Calculations on monoclinic AlGa3N2AsP [Cm] with r2SCAN (remark: doubtful: it includes the strain energy of another functional's geometry) yield a formation enthalpy of -0.41 eV/atom. With PBEsol, we obtain for CeCoSn [P4/nmm] a formation enthalpy of -0.40 eV/atom. Calculations on Sb2SSeI2 [P21/m] with PET-OMat-S+D3(BJ) (machine-learned potential) yield a formation enthalpy of -0.51 eV/atom. Calculations on 2H-BaMnO3 [P63/mmc] with PBEsol (remark: not the ground state) yield a formation enthalpy of -2.35 eV/atom. With PBE+D3, we obtain for Na3AsSe3 [P213] (remark: doubtful: it includes the strain energy of another functional's geometry) a formation enthalpy of -0.89 eV/atom. With PBE, we obtain for α-MgH2 [P42/mnm] a formation enthalpy of -0.18 eV/atom. As measured, MgH2 (P42/mnm) has a formation enthalpy of -75.3 kJ/mol, or -0.26 eV/atom (298.15 K). With r2SCAN, we obtain for trigonal ordered Cd0.5Mg0.5Te [P3m1] a formation enthalpy of -0.81 eV/atom. With PBEsol, we obtain for hexagonal Co3Ti3Ge2Si [P-62m] a formation enthalpy of -0.73 eV/atom. With PET-OMat-S (machine-learned potential), we obtain for orthorhombic TaCrSe4 [Pmn2_1] (remark: doubtful: it includes the strain energy of another functional's geometry) a formation enthalpy of -0.64 eV/atom. Calculations on PbCl2-type SrF2 with PET-MAD-S 1.6 (machine-learned potential) yield a formation enthalpy of -4.24 eV/atom. Experiment gives SrF2 (Fm-3m) a formation enthalpy of -1214.6 kJ/mol (298 K). Calculations on HfTi3O8 [Immm] with PBE yield a formation enthalpy of -3.15 eV/atom. Calculations on GeBiSbTe4 [R3m] with LDA (remark: doubtful: it includes the strain energy of another functional's geometry) yield a formation enthalpy of -0.13 eV/atom.